formula & symmetry & system & functional & remark & result \\
\hline
germanium & Fd-3m & He interstitial at the (111) coherent twin boundary, charge q = 0, vs. its ground-state bulk site & PBEsol on rescaled r2SCAN geometries (VASP) & not checked against measurements & site energy (0.0 Å from the fault's middle, beside 6 Ge) -0.246 eV \\
silicon carbide & P6_3mc & substitutional Al on the C site at the (4,4) quadruple Shockley stacking fault on the (0001) plane, 4H, Zhdanov indices toward the Si-face, defect charge -1, vs. its bulk cubic site on the low-energy side of the polar SF & r2SCAN (VASP) & not checked against measurements; uncertain by about 0.01 eV from the potential step across the fault & site energy (0.9 Å from the fault's middle towards the cation face, in hexagonal stacking) 0.125 eV; site energy (1.6 Å from the fault's middle towards the anion face, in cubic stacking) 0.083 eV; site energy (3.5 Å from the fault's middle towards the cation face, in cubic stacking) 0.113 eV; site energy (4.1 Å from the fault's middle towards the anion face, in cubic stacking) 0.187 eV; site energy (14.2 Å from the fault's middle towards the anion face, in hexagonal stacking) 0.308 eV \\
indium arsenide & F-43m & substitutional Al on the In site at the (111) intrinsic stacking fault, q = 0, with respect to the same defect in the bulk & PBEsol on rescaled r2SCAN geometries (VASP) & not checked against measurements & site energy (0.4 Å from the fault's middle towards the cation face, in hexagonal stacking) 0.005 eV; site energy (3.1 Å from the fault's middle towards the anion face, in hexagonal stacking) 0.010 eV; site energy (4.0 Å from the fault's middle towards the cation face, in cubic stacking) -0.007 eV \\
GaP & F-43m & Si on P's site at the intrinsic stacking fault on (111), charge -1, relative to its site in the bulk on the polar fault's lower-energy side & PBEsol on rescaled r2SCAN geometries (VASP) & not checked against measurements; uncertain by about 0.005 eV from the potential step across the fault & site energy (0.4 Å from the fault's middle towards the anion face, in hexagonal stacking) 0.006 eV; site energy (2.8 Å from the fault's middle towards the cation face, in hexagonal stacking) 0.001 eV; site energy (5.9 Å from the fault's middle towards the cation face, in cubic stacking) -0.002 eV \\
nickel & Fm-3m & cadmium as a solute on the (111) face, unreconstructed vicinal (557) surface, A-type steps, terrace width 12.0 Å, one Cd per 7.3 Å of step length, relative to Cd substituting for a surface Ni atom at the terrace center & PBEsol & not checked against measurements & site energy (in place of a step-edge Ni atom) -0.34 eV; site energy (in place of a top-layer Ni atom at the step's foot) 0.39 eV; site energy (attached to the step as an adatom, with the extra Ni atom at the bulk's energy) -0.36 eV; site energy (as an adatom on the terrace, with the extra Ni atom at the bulk's energy) 0.26 eV \\
gold & Fm-3m & substitutional Ge on the Au site at the (111) intrinsic stacking fault, vs. its position in the bulk host & RPBE on rescaled r2SCAN geometries (VASP) & not checked against measurements & site energy (1.2 Å from the fault's middle, in hexagonal stacking) -0.040 eV; site energy (3.6 Å from the fault's middle, in cubic stacking) -0.017 eV \\
silicon & Fd-3m & Sb substituting for Si at the (111) coherent twin boundary, q = +1, with respect to the same defect in the bulk & HSE06 on r2SCAN geometries (VASP) & not checked against measurements & site energy (1.2 Å from the fault's middle, in hexagonal stacking) -0.041 eV; site energy (2.0 Å from the fault's middle, in cubic stacking) 0.000 eV \\
InSb & F-43m & Mg on In's site at the intrinsic stacking fault on (111), charge -1, relative to its site in the bulk on the polar fault's lower-energy side & HSE06 on r2SCAN geometries (VASP) & not checked against measurements; uncertain by about 0.005 eV from the potential step across the fault & site energy (0.5 Å from the fault's middle towards the cation face, in hexagonal stacking) -0.003 eV; site energy (3.3 Å from the fault's middle towards the anion face, in hexagonal stacking) -0.012 eV \\
boron phosphide & F-43m & Ge substituting for B at the (111) coherent twin boundary, rotational twin, q = +1, referenced to the corresponding bulk site on the polar fault's low-energy side & r2SCAN (VASP) & not checked against measurements; uncertain by about 0.005 eV from the potential step across the fault & site energy (1.0 Å from the fault's middle towards the anion face, in hexagonal stacking) -0.089 eV; site energy (1.6 Å from the fault's middle towards the cation face, in cubic stacking) 0.010 eV; site energy (3.6 Å from the fault's middle towards the anion face, in cubic stacking) 0.003 eV; site energy (4.3 Å from the fault's middle towards the cation face, in cubic stacking) 0.044 eV; site energy (6.9 Å from the fault's middle towards the cation face, in cubic stacking) 0.045 eV \\
AlP & F-43m & Mg on Al's site at the intrinsic stacking fault on (111), charge -1, relative to its site in the bulk on the polar fault's lower-energy side & HSE06 on r2SCAN geometries (VASP) & not checked against measurements; uncertain by about 0.005 eV from the potential step across the fault & site energy (0.4 Å from the fault's middle towards the cation face, in hexagonal stacking) -0.011 eV; site energy (2.8 Å from the fault's middle towards the anion face, in hexagonal stacking) -0.021 eV \\
Al & Fm-3m & Cu on Al's site at the coherent twin boundary on (111), relative to its site in the bulk & PBEsol on rescaled r2SCAN geometries (VASP) & not checked against measurements & site energy (0.0 Å from the fault's middle, in hexagonal stacking) 0.023 eV; site energy (2.3 Å from the fault's middle, in cubic stacking) 0.033 eV; site energy (4.6 Å from the fault's middle, in cubic stacking) -0.014 eV \\
ruthenium & Fm-3m & substitutional Ag on the Ru site at the (111) intrinsic stacking fault, vs. its position in the bulk host & r2SCAN (VASP) & not checked against measurements; the reference site may not be converged & site energy (1.1 Å from the fault's middle, in hexagonal stacking) 0.616 eV; site energy (3.2 Å from the fault's middle, in cubic stacking) 0.121 eV; site energy (5.4 Å from the fault's middle, in cubic stacking) -0.084 eV; site energy (9.8 Å from the fault's middle, in cubic stacking) -0.032 eV \\
scandium trialuminide & Pm-3m & Al vacancy at the (111) antiphase boundary, displacement vector 1/2[1-10], relative to its bulk site & RPBE on rescaled r2SCAN geometries (VASP) & not checked against measurements & site energy (1.1 Å from the fault's middle, beside 8 Al and 4 Sc) 0.293 eV; site energy (1.1 Å from the fault's middle, beside 9 Al and 3 Sc) -0.233 eV \\
GaAs & F-43m & Zn on Ga's site at the extrinsic stacking fault on (111), charge -1, relative to its site in the bulk on the polar fault's lower-energy side & r2SCAN (VASP) & not checked against measurements; uncertain by about 0.005 eV from the potential step across the fault & site energy (1.2 Å from the fault's middle towards the anion face, in cubic stacking) 0.015 eV; site energy (2.0 Å from the fault's middle towards the cation face, in hexagonal stacking) 0.008 eV; site energy (4.5 Å from the fault's middle towards the anion face, in hexagonal stacking) 0.005 eV; site energy (5.3 Å from the fault's middle towards the cation face, in cubic stacking) 0.015 eV; site energy (8.6 Å from the fault's middle towards the cation face, in cubic stacking) 0.004 eV \\
boron arsenide & F-43m & Tl substituting for B at the (111) coherent twin boundary, rotation twin, charge state 0, relative to the same site in the bulk & HSE06 on r2SCAN geometries (VASP) & not checked against measurements & site energy (1.1 Å from the fault's middle towards the anion face, in hexagonal stacking) -0.178 eV; site energy (1.7 Å from the fault's middle towards the cation face, in cubic stacking) -0.105 eV \\
aluminum nitride & F-43m & substitutional B on the Al site at the (111) intrinsic stacking fault, q = 0, with respect to the same defect in the bulk & HSE06 on r2SCAN geometries (VASP) & not checked against measurements & site energy (0.3 Å from the fault's middle towards the cation face, in hexagonal stacking) -0.073 eV; site energy (2.2 Å from the fault's middle towards the anion face, in hexagonal stacking) -0.055 eV \\